## Si₇C (P4̄3m), -3% (001) biaxial strain
r²SCAN results
volume: 16.6 Å³/atom